LDA predicts that InGaS2 (No. 15) has a calculated direct band gap of 0.953 eV. HSE06 predicts that the (11-20) GaAlSe3 surface (No. 161) (d_slab = 9.7 Å) (remark: doubtful: the cells may differ in a second way, such as a distortion that only some of them made, so their differences needn't come from the stated change) has a calculated direct band gap of 2.311 eV. N12-SX gives the (100) Zn2AlNO2 surface (No. 36) (d_slab = 14.2 Å) a calculated direct band gap of 3.583 eV. SG4 predicts that a sheet of CdHgAsBr (Pmma) (2 layers) has a calculated direct band gap of 1.257 eV. HSE12 predicts that the (010) Zn5S2SeTe2 surface (No. 8) (d_slab = 4.0 Å) has a calculated direct band gap of 3.887 eV. HSEsol+SOC predicts that a freestanding sheet of Hf3TiS8 (No. 166) (1 layer thick) has a calculated direct band gap of 1.429 eV. HISS+SOC predicts that the (010) surface of B4PAs2Sb (Cm) (3.4 Å film) has a calculated direct band gap of 2.470 eV. r2SCAN gives the (100) surface of Cs2AsF5 (I4mm) (6.6 Å film) a calculated direct band gap of 5.348 eV.